Calculated properties

We ran r2SCAN meta-GGA on Cs2 P2 Si1 in Ibam and found that its total magnetic moment per atom is 0.00 μB/atom.
We ran r2SCAN meta-GGA on Al2 Li1 Mg1 in F4̄3m and found that its density ρ is 2.03 g/cm3, its cohesive energy is 2.62 eV per atom and its density of states at the Fermi energy is 0.386 per eV per atom.
When Rh4Zn3As in Im-3m is calculated with r²SCAN+rVV10, the bulk modulus is 213 GPa.
We ran r2SCAN meta-GGA on Al2 Co1 Ho1 in Cmcm and found that its modulus of rigidity is 51 GPa and its Young's modulus (Y) is 129 GPa.